Simulation summary

Si dangling-bond defect backed by Ge, O and Si, one each, near the interface of HfO2/SiO2 on Si0.75Ge0.25(001) strained to Si, 0.6 Å into the Si0.75Ge0.25 from interface 1, the upper (001) face of Si0.75Ge0.25 against SiO2, total charge 0, reaction: Si-F → bare Si + F in a nearby bond
functional: HSE06 + transition-state theory with a kT/h prefactor
remark: one path at one site in one model; more than one step, with one saddle converged; a lower spin state wasn't relaxed; not checked against measurements
log₁₀ k₊ (k₊ in s⁻¹) at 125 °C: -25.3
log₁₀ k₊ (k₊ in s⁻¹) at 400 °C: -9.5
log10 of the reverse rate in s⁻¹ at 125 °C: 3.9
log10 of the reverse rate in s⁻¹ at 400 °C: 7.8